When the (0 0 1) facet of MnTa4Si3 (#140) is calculated with r2SCAN, the γ_surf is 2.82 J m⁻².